Simulation summary

CsVMo2O8, (10-10) film, about 15 Å thick, with W for the outermost Mo by HISS => electron affinity χ 3.67 eV
InSiTe3 (#162) by HSE06 => calculated largest gap near EF 0.954 eV, calculated energy of the lowest unoccupied state relative to the highest occupied state 0.954 eV